DFT results

r2SCAN+rVV10 with HSE06 band edges gives the 2D heterostructure GaSe/BiClTe (remark: this method failed a lab check: barrier for holes) a hole barrier from the lower sheet into the upper of 0.382 eV. r2SCAN+rVV10 with HSE06 band edges predicts that CdCl2 on Mo0.5W0.5Te2 (remark: this method failed a lab check: barrier for holes) has a hole barrier from the lower sheet into the upper of 4.03 eV. r2SCAN+rVV10 with HSE06 band edges gives the 2D heterostructure MoTe2/W0.5Mo0.5Se2 (remark: this method failed a lab check: barrier for holes) a hole barrier from the lower sheet into the upper of -0.339 eV. r2SCAN+rVV10 with HSE06 band edges gives the 2D heterostructure BiBrTe/SnS2 (remark: this method failed a lab check: barrier for holes) a hole barrier from the lower sheet into the upper of -1.41 eV. r2SCAN+rVV10 with HSE06 band edges gives the 2D heterostructure SnS/GeI2 (remark: this method failed a lab check: barrier for holes) a hole barrier from the lower sheet into the upper of -1.19 eV. r2SCAN+rVV10 with HSE06 band edges gives the 2D heterostructure HfSe2/GaS (remark: this method failed a lab check: barrier for holes) a hole barrier from the lower sheet into the upper of -0.945 eV. r2SCAN+rVV10 with HSE06 band edges gives the 2D heterostructure MoSeS/HfSe2 (remark: this method failed a lab check: barrier for holes) a hole barrier from the lower sheet into the upper of 0.417 eV. r2SCAN+rVV10 with HSE06 band edges gives the 2D heterostructure HfS2/ZrNI (remark: this method failed a lab check: barrier for holes) a hole barrier from the lower sheet into the upper of 1.50 eV. r2SCAN+rVV10 with HSE06 band edges predicts that the 2D heterostructure ZrSe2/HfSeS (remark: this method failed a lab check: barrier for holes) has a hole barrier from the lower sheet into the upper of -0.157 eV. r2SCAN+rVV10 with HSE06 band edges predicts that the 2D heterostructure PtTe2/PbI2 (remark: this method failed a lab check: barrier for holes) has a hole barrier from the lower sheet into the upper of -2.24 eV. r2SCAN+rVV10 with HSE06 band edges predicts that the 2D heterostructure GeSe/HfNI (remark: this method failed a lab check: barrier for holes) has a hole barrier from the lower sheet into the upper of -0.271 eV. r2SCAN+rVV10 with HSE06 band edges predicts that the 2D heterostructure MoS2/HfSe3 (remark: this method failed a lab check: barrier for holes) has a hole barrier from the lower sheet into the upper of 0.523 eV. r2SCAN+rVV10 with HSE06 band edges gives the 2D heterostructure Mg(OH)2/SiH (remark: this method failed a lab check: barrier for holes) a hole barrier from the lower sheet into the upper of 0.0324 eV. r2SCAN+rVV10 with HSE06 band edges predicts that the 2D heterostructure CdCl2/HfSSe (remark: this method failed a lab check: barrier for holes) has a hole barrier from the lower sheet into the upper of 2.71 eV. r2SCAN+rVV10 with HSE06 band edges gives the 2D heterostructure WS2/W0.5Mo0.5S2 (remark: this method failed a lab check: barrier for holes) a hole barrier from the lower sheet into the upper of -0.198 eV. r2SCAN+rVV10 with HSE06 band edges gives the 2D heterostructure MoSi2N4/HfSeS (remark: this method failed a lab check: barrier for holes) a hole barrier from the lower sheet into the upper of -0.191 eV.